wurtzite GaSb (P63mc)
functional: DFT (PBE)
compression modulus: 45 GPa
measured: GaSb (zincblende, F-43m): bulk modulus = 56.3 GPa

ScCdInO4 (R3m), +1.6% biaxial strain in the (0001) plane
functional: SevenNet-l3i5+D3(BJ) (machine-learned potential)
average volume per atom: 14.2 Å³ per atom

BaSrRuO4 (I4mm)
functional: DFT (PBE)
DOS within ~0.2 eV of E_F: 0.575 states/eV per atom

WMoMnB2 (Cmmm), -0.75% biaxial strain in the (001) plane
functional: DFT (PBEsol)
average volume per atom: 10.3 Å³ per atom